DFT results

Formula  Symmetry  Theory  Result
Sc3IrRuTl  I4/mmm  PET-OMat-S (machine-learned potential)  shear modulus (Hill average) 47.87 GPa; Young's modulus (Hill average) 122.4 GPa; highest zone-centre vibration of the computed cell 314.2 cm⁻¹; energy of mixing from Sc3Ru2Tl and Sc3Ir2Tl in the P4/mmm structure -18.18 meV/atom; Poisson's ratio (Hill average) 0.278; longitudinal speed of sound in a polycrystal 4.101 km/s
Pb6SnTe7  R-3m  PET-MAD-S 1.6 (machine-learned potential)  shear modulus (Hill average) 20.34 GPa; Young's modulus (Hill average) 51.86 GPa; elastic constant C11 64.99 GPa; elastic constant C12 18.41 GPa; elastic constant C13 31.71 GPa; elastic constant C33 52.03 GPa
Be2Si2N3Sb  C2  PET-OMAD-S (machine-learned potential)  shear modulus (Hill average) 53.76 GPa; Young's modulus (Hill average) 134.2 GPa; Poisson's ratio (Hill average) 0.248; longitudinal speed of sound in a polycrystal 6.646 km/s; transverse speed of sound in a polycrystal 3.849 km/s; elastic Debye temperature 532.6 K
Zr2ZnGa5  Cmmm  PET-MAD-S 1.6 (machine-learned potential)  shear modulus (Hill average) 71.51 GPa; Young's modulus (Hill average) 173.4 GPa; Poisson's ratio (Hill average) 0.212; longitudinal speed of sound in a polycrystal 5.197 km/s; transverse speed of sound in a polycrystal 3.141 km/s; elastic Debye temperature 401.4 K
Ga2AlPSb2  I-4m2  PET-OMat-S (machine-learned potential)  shear modulus (Hill average) 14.92 GPa; Young's modulus (Hill average) 41.53 GPa; elastic constant C11 83.28 GPa; elastic constant C12 58.20 GPa; elastic constant C13 45.10 GPa; elastic constant C33 111.3 GPa
LuSbO4  C2/m  PBEsol  shear modulus (Hill average) 42.91 GPa; Young's modulus (Hill average) 116.9 GPa; Poisson's ratio (Hill average) 0.362; longitudinal speed of sound in a polycrystal 5.426 km/s; transverse speed of sound in a polycrystal 2.522 km/s
Mo5Pt  Cmmm  PET-MAD-S 1.6 (machine-learned potential)  shear modulus (Hill average) 60.18 GPa; Young's modulus (Hill average) 164.9 GPa; Poisson's ratio (Hill average) 0.370; longitudinal speed of sound in a polycrystal 4.944 km/s; transverse speed of sound in a polycrystal 2.243 km/s; elastic Debye temperature 301.2 K
Al2Si2O7  C2/m  SevenNet-l3i5 (machine-learned potential)  shear modulus (Hill average) 66.53 GPa; Young's modulus (Hill average) 178.3 GPa; Poisson's ratio (Hill average) 0.340; longitudinal speed of sound in a polycrystal 9.069 km/s; transverse speed of sound in a polycrystal 4.464 km/s; elastic Debye temperature 691.6 K
TiSn3O8  C222  PET-OMAD-S (machine-learned potential)  shear modulus (Hill average) 42.49 GPa; Young's modulus (Hill average) 117.0 GPa; highest zone-centre vibration of the computed cell 751.3 cm⁻¹; energy of mixing from TiO2 and SnO2 in the I41/amd structure 27.37 meV/atom; Poisson's ratio (Hill average) 0.377; longitudinal speed of sound in a polycrystal 6.216 km/s
ZrVW  P4/nmm  MACE-MPA-0 (machine-learned potential)  shear modulus (Hill average) 28.62 GPa; Young's modulus (Hill average) 80.61 GPa; elastic constant C11 247.7 GPa; elastic constant C12 101.0 GPa; elastic constant C13 118.6 GPa; elastic constant C33 164.8 GPa
ZrTa2GaC2  P63mc  MACE-MPA-0 (machine-learned potential)  shear modulus (Hill average) 113.3 GPa; Young's modulus (Hill average) 285.2 GPa; elastic constant C11 361.3 GPa; elastic constant C12 121.4 GPa; elastic constant C13 133.9 GPa; elastic constant C33 278.6 GPa
MgCu2SnSe3Te  Cm  PBEsol  shear modulus (Hill average) 19.55 GPa; Young's modulus (Hill average) 52.64 GPa; Poisson's ratio (Hill average) 0.346; longitudinal speed of sound in a polycrystal 3.968 km/s; transverse speed of sound in a polycrystal 1.924 km/s; elastic Debye temperature 220.3 K
Mg2Hg2Te3Se  Fmm2  B3LYP+SOC  shear modulus (Hill average) 15.25 GPa; Young's modulus (Hill average) 40.10 GPa; highest zone-centre vibration of the computed cell 255.9 cm⁻¹; energy of mixing from MgHgTe2 and MgHgSe2 in the P-4m2 structure 6.751 meV/atom; Poisson's ratio (Hill average) 0.315; longitudinal speed of sound in a polycrystal 3.189 km/s
SrPbCu2P2  P-3m1  PET-OMat-S (machine-learned potential)  shear modulus (Hill average) 38.35 GPa; Young's modulus (Hill average) 96.95 GPa; elastic constant C11 137.3 GPa; elastic constant C12 42.93 GPa; elastic constant C13 43.36 GPa; elastic constant C33 92.71 GPa
ordered Cd0.5Hg0.25Mg0.25S0.25Se0.75  Pm  PET-OMat-S (machine-learned potential)  shear modulus (Hill average) 15.62 GPa; Young's modulus (Hill average) 42.07 GPa; highest zone-centre vibration of the computed cell 297.7 cm⁻¹; energy of mixing from Cd3MgSSe3 and Hg3MgSSe3 in the Pm structure 2.998 meV/atom; Poisson's ratio (Hill average) 0.347; longitudinal speed of sound in a polycrystal 3.555 km/s
ZrTaN2  P-3m1  PET-OMAD-S (machine-learned potential)  shear modulus (Hill average) 164.1 GPa; Young's modulus (Hill average) 408.6 GPa; elastic constant C11 441.1 GPa; elastic constant C12 126.1 GPa; elastic constant C13 183.4 GPa; elastic constant C33 572.4 GPa